When Cd2 K1 Rb1 S4 Sr1 [Cm, #8] is calculated with r²SCAN, the formation energy is -1.4 eV atom⁻¹.

When Mo2 Se6 Ti1 [P3m1, #156] (under biaxial strain of -1% in the (0001) plane) is calculated with HSE06+D3(BJ), the calculated E_gap is 0.0 eV.

When N6 Ti4 V1 Zr1 [P3m1, #156] is calculated with HSE06, the formation energy is -1.7 eV atom⁻¹.

We ran BLYP on WPtAgAl [F-43m] and found that its electronic DOS in a window of about ±0.2 eV centered on the Fermi energy is 1.280 states/eV per atom and its Fermi velocity averaged over the Fermi surface is 1.828 10⁵ m/s.

We ran r²SCAN on SrZn3In [I4mm] and found that its frequency of the lowest Γ-point optical mode (negative values denote imaginary frequencies) is 40.09 1/cm.

We ran HISS on Cu1 Rh1 Ru1 Ta1 [F-43m, #216] (remark: without LO-TO splitting) and found that its highest phonon wavenumber at q = 0 (without LO–TO splitting) is 215 1/cm.

When B19 TiAu is calculated with PBEsol, the calculated E_gap is 0.0 eV.

When Al2 N7 Sc2 Y3 [I4/mmm, #139] is calculated with HSE06, the formation energy is -1.5 eV atom⁻¹.

When Al2 Se2 Sr1 Te2 [Pnc2, #30] is calculated with mTASK, the me* is 0.38 m0.

When As1 Cu1 Sn1 Te1 [R3m, #160] is calculated with PBEsol, the volume is 27 Å^3/atom.

When ordered Ge₀.₇₅Sn₀.₂₅O₂ [P2/m, #10] is calculated with HSE06, the calculated minimum vertical band gap is 3.224 eV.

We ran HSE06 on Hg2 Pt3 [P-3m1, #164] (remark: without LO-TO splitting) and found that its highest phonon wavenumber at q = 0 (without LO–TO splitting) is 163 1/cm.

When Ga2 O11 Si3 Sn1 [P1, #1] is calculated with HSE06+D3(BJ), the volume is 13 Å^3/atom.

When MoNbS2Se2 [P-6m2] is calculated with rVV10, the C33 is 57.05 GPa, the C44 is 9.17 GPa and the Poisson's ratio νH in the Hill approximation is 0.279.

When ZrInAl2 [P4/mmm] is calculated with r²SCAN-L (remark: doubtful), the Fermi velocity averaged over the Fermi surface is 6.197 10⁵ m/s.

We ran HSE06 on Si4 W3 [I4/mmm, #139] and found that its volume is 14 Å^3/atom.